According to DFT (PBEsol), a (100)-oriented TaRhNiCu surface (space group I-4m2) (t_film = 5.7 Å) has a density of states N(E) averaged over approximately EF ± 0.2 eV of 0.978 states/eV per atom.
According to r2SCAN meta-GGA, a (10-10)-oriented Ca3PdIn3Ge2 surface (space group P-62m) (t_film = 18.9 Å) (remark: doubtful) has a density of states N(E) averaged over approximately EF ± 0.2 eV of 0.408 states/eV per atom.
At the DFT (PBEsol) level, the (100) surface of TaIr (space group Pmma) (20.6 Å film) shows a density of states N(E) averaged over approximately EF ± 0.2 eV of 0.685 states/eV per atom.
At the DFT (PBEsol) level, a (100)-oriented VPd5 surface (space group Cmmm) (t_film = 5.8 Å) shows a density of states N(E) averaged over approximately EF ± 0.2 eV of 1.074 states/eV per atom and a maximum local spin moment of 1.271 μ_B.
At the DFT (PBEsol) level, a (010)-oriented Sc3As2 surface (space group Pnma) (t_film = 3.9 Å) shows a density of states N(E) averaged over approximately EF ± 0.2 eV of 1.665 states/eV per atom.
According to HSE06 hybrid DFT, a (0001)-oriented Ti2Ni2Zn3 surface (space group R-3m) (t_film = 12.4 Å) has a density of states N(E) averaged over approximately EF ± 0.2 eV of 0.555 states/eV per atom.
According to MS0, a (11-20)-oriented Ru5RhPt2 surface (space group P3m1) (t_film = 6.8 Å) has a density of states N(E) averaged over approximately EF ± 0.2 eV of 1.266 states/eV per atom.
According to r2SCAN meta-GGA, a (11-20)-oriented RuPt2Au surface (space group R-3m) (t_film = 5.5 Å) has a density of states N(E) averaged over approximately EF ± 0.2 eV of 1.122 states/eV per atom.